DFT results

When the (010) facet of ZrTiTe3 (P2_1/m, #11) (7.6 Å slab) is calculated with r2SCAN+SOC, the ionization potential is 4.70 eV.
When SbNO (Cc, #9) is calculated with MACE-MPA-0 (machine-learned potential), the volume is 23.0 Å³ per atom.